Q: What does HSE give for Cd1 Hg4 Se1 Te4 (space group R3m, no. 160) (+4.5% biaxial strain in the (11-20) plane, other dimensions held)?
A: The energy relative to the unstrained structure is 36.30 meV atom⁻¹ and the mean in-plane stress (negative in compression) is 3.164 GPa.

Task: estimate the HSE06+BSE result for Br2 Li1 Rb1 (space group Immm, no. 71) (at 4.5 GPa).
Answer: refractive index n at 589 nm with electron-hole interaction 1.886

Q: What does GW (G0W0@r2SCAN) give for Cd1 Se1 Te3 Zn3 (space group Amm2, no. 38)?
A: The calculated band gap is 1.9 eV.

Task: estimate the GGA-PBEsol result for Ga6 In1 P7 (space group R3m, no. 160) (+2% biaxial strain in the (0001) plane, other dimensions held).
Answer: calculated direct gap E_g,dir 0.953 eV